{"formula": "diamond cubic Si", "case": "interstitial technetium, charge 0, spin 1/2, about D2d symmetry, nucleus: Si with 4 Si at 2.35 to 2.36 Å, 8.17 Å from the atom with the most spin, mean of 8 alike", "xc": "HSE", "remark": "sensitive to the k-mesh; the isotropic part lacks core polarization", "²⁹Si isotropic hyperfine coupling constant [MHz]": -3.09, "silicon-29 dipolar hyperfine coupling constant (A∥ − A_iso)/2 [MHz]": -0.28}